compound  case  functional  remark  result
CH2CH(a) → C2H2(a) + H(a) on the Co(0001) facet  -  harmonic transition-state theory on RPBE//rev-vdW-DF2  -  lg(k_fwd/s⁻¹) at 200 °C 10.6; lg(k_fwd/s⁻¹) at 300 °C 10.9; lg(k_fwd/s⁻¹) at 400 °C 11.2; log10 of the reverse reaction rate per site in s⁻¹ at unit coverages and 300 °C 4.8
the reaction ring-C6* → chain-C6* on Si-terminated C54-TiSi2(111)  chain-C6: a chain of bare carbon atoms, ring-C6: a ring of bare carbon atoms  harmonic transition-state theory on optB88-vdW//rev-vdW-DF2  the same calculation in rev-vdW-DF2 missed its lab check on barriers; the surface itself rearranges  lg(k_fwd/s⁻¹) at 200 °C 2.4; lg(k_fwd/s⁻¹) at 300 °C 4.4; lg(k_fwd/s⁻¹) at 400 °C 5.8; log10 of the reverse rate coefficient in s⁻¹ at 300 °C -3.5
conversion of adsorbed CH2CHCH and adsorbed oxygen into adsorbed CH2CHC and adsorbed OH on Rh(111)  -  harmonic transition-state theory on RPBE//rev-vdW-DF2  -  log10 k_fwd (s⁻¹ per site, unit coverages) at 200 °C 0.5; log10 k_fwd (s⁻¹ per site, unit coverages) at 300 °C 2.7; log10 k_fwd (s⁻¹ per site, unit coverages) at 400 °C 4.3; log10 of the reverse reaction rate per site in s⁻¹ at unit coverages and 300 °C 3.6
the reaction CCHCHCHCHCC* → CCHCHCCHCC* + H* on Mo(110)  -  harmonic transition-state theory on RPBE//rev-vdW-DF2  -  lg(k_fwd/s⁻¹) at 200 °C 7.7; lg(k_fwd/s⁻¹) at 300 °C 8.8; lg(k_fwd/s⁻¹) at 400 °C 9.5; log10 of the reverse reaction rate per site in s⁻¹ at unit coverages and 300 °C 5.5
reaction Hf(N(CH3)2)4* → Hf(CH3NCH2)(N(CH3)2)3* + H* on Hf/N-terminated HfN(100)  -  harmonic transition-state theory on RPBE//rev-vdW-DF2  the program warned about an electronic state; the barrier may be too low, as DFT didn't follow the whole path  lg(k_fwd/s⁻¹) at 200 °C 8.9; lg(k_fwd/s⁻¹) at 300 °C 9.5; lg(k_fwd/s⁻¹) at 400 °C 9.9; log10 of the reverse reaction rate per site in s⁻¹ at unit coverages and 300 °C 2.2; base-10 logarithm of the reactive sticking coefficient at 300 °C -13.2
CH2NH(a) → CHNH(a) + H(a) on the Al-terminated (110) face of Al3Ti  -  harmonic transition-state theory on optB88-vdW//rev-vdW-DF2  the same calculation in rev-vdW-DF2 missed its lab check on barriers  lg(k_fwd/s⁻¹) at 200 °C 7.2; lg(k_fwd/s⁻¹) at 300 °C 8.3; lg(k_fwd/s⁻¹) at 400 °C 9.0; log10 of the reverse reaction rate per site in s⁻¹ at unit coverages and 300 °C 9.9; base-10 logarithm of the reactive sticking coefficient at 300 °C 0.0
step from cyclo[C(C(CH)(CH2))CH(O)CHC(C)CHCH]* and O* (initial state) to cyclo[C(C(C)(CH2))CH(O)CHC(C)CHCH]* and OH* (final state) on the Ru(0001) facet  -  harmonic transition-state theory on r2SCAN+rVV10//rev-vdW-DF2  the same calculation in rev-vdW-DF2 missed its lab check on barriers  log10 k_fwd (s⁻¹ per site, unit coverages) at 200 °C -3.0; log10 k_fwd (s⁻¹ per site, unit coverages) at 300 °C -0.2; log10 k_fwd (s⁻¹ per site, unit coverages) at 400 °C 1.8; log10 of the reverse reaction rate per site in s⁻¹ at unit coverages and 300 °C 3.7
reaction Al(C2H5)(EtCp)* → Al(C2H5)* + (EtCp)* on Al/Ni-terminated NiAl(110)  -  harmonic transition-state theory on RPBE//rev-vdW-DF2  -  lg(k_fwd/s⁻¹) at 200 °C 7.7; lg(k_fwd/s⁻¹) at 300 °C 8.5; lg(k_fwd/s⁻¹) at 400 °C 9.1; log10 of the reverse reaction rate per site in s⁻¹ at unit coverages and 300 °C 9.4
the reaction NHNH* → NHN* + H* on Ir(111)  -  harmonic transition-state theory on rev-vdW-DF2  this method missed its lab check on barriers  lg(k_fwd/s⁻¹) at 200 °C 5.4; lg(k_fwd/s⁻¹) at 300 °C 6.8; lg(k_fwd/s⁻¹) at 400 °C 7.7; log10 of the reverse reaction rate per site in s⁻¹ at unit coverages and 300 °C 4.9; base-10 logarithm of the reactive sticking coefficient at 300 °C 0.0
reaction Sc(acac)* → Sc* + acac* on Al/Sc-terminated Al3Sc(111)  acac: acetylacetonate  harmonic transition-state theory on RPBE//rev-vdW-DF2  an earlier saddle may be higher  lg(k_fwd/s⁻¹) at 200 °C -13.9; lg(k_fwd/s⁻¹) at 300 °C -9.2; lg(k_fwd/s⁻¹) at 400 °C -6.0; log10 of the reverse reaction rate per site in s⁻¹ at unit coverages and 300 °C 7.5
decomposition of C2H5* to C2H4* and H* on the Sc/Si-terminated (010) surface of ScSi indexed with c < a < b  -  harmonic transition-state theory on rev-vdW-DF2  this method missed its lab check on barriers  lg(k_fwd/s⁻¹) at 200 °C 5.3; lg(k_fwd/s⁻¹) at 300 °C 6.7; lg(k_fwd/s⁻¹) at 400 °C 7.7; log10 of the reverse reaction rate per site in s⁻¹ at unit coverages and 300 °C 8.8
the reaction SiH2F2* → SiH2F* + F* on Si-terminated CoSi2(111)  -  harmonic transition-state theory on rev-vdW-DF2  this method missed its lab check on barriers  lg(k_fwd/s⁻¹) at 200 °C 2.6; lg(k_fwd/s⁻¹) at 300 °C 4.2; lg(k_fwd/s⁻¹) at 400 °C 5.3; log10 of the reverse reaction rate per site in s⁻¹ at unit coverages and 300 °C 1.7; base-10 logarithm of the reactive sticking coefficient at 300 °C -9.3
SiCl2* -> SiCl* + Cl* on PtSi(011) with Si termination, in the b < a < c setting  -  harmonic transition-state theory on r2SCAN+rVV10//rev-vdW-DF2  the same calculation in rev-vdW-DF2 missed its lab check on barriers  lg(k_fwd/s⁻¹) at 200 °C 9.1; lg(k_fwd/s⁻¹) at 300 °C 9.8; lg(k_fwd/s⁻¹) at 400 °C 10.2; log10 of the reverse reaction rate per site in s⁻¹ at unit coverages and 300 °C 4.4; base-10 logarithm of the reactive sticking coefficient at 300 °C 0.0
SiHCl3(a) → SiCl3(a) + H(a) on the W(110) facet  -  harmonic transition-state theory on RPBE//rev-vdW-DF2  it probably has a faster way to split; the saddle is mainly another motion than the bond's breaking; the reactant is unbound in this method, so this means little  lg(k_fwd/s⁻¹) at 200 °C 13.0; lg(k_fwd/s⁻¹) at 300 °C 13.1; lg(k_fwd/s⁻¹) at 400 °C 13.1
step from cyclo[CH2CHCHCHCHCHCHCH]* and O* (initial state) to cyclo[CHCHCHCHCHCHCHCH]* and OH* (final state) on the Cu(111) facet  -  harmonic transition-state theory on RPBE//rev-vdW-DF2  -  log10 k_fwd (s⁻¹ per site, unit coverages) at 200 °C 9.7; log10 k_fwd (s⁻¹ per site, unit coverages) at 300 °C 10.3; log10 k_fwd (s⁻¹ per site, unit coverages) at 400 °C 10.7; log10 of the reverse reaction rate per site in s⁻¹ at unit coverages and 300 °C 4.3
Ti(NH2)(HF)F3(a) → Ti(NH2)F3(a) + HF(a), TiN(100), N/Ti termination  -  harmonic transition-state theory on r2SCAN+rVV10//rev-vdW-DF2  the same calculation in rev-vdW-DF2 missed its lab check on barriers; freeing the products takes more than this barrier; a reactant or product has no intact minimum  lg(k_fwd/s⁻¹) at 200 °C 10.2; lg(k_fwd/s⁻¹) at 300 °C 10.7; lg(k_fwd/s⁻¹) at 400 °C 11.0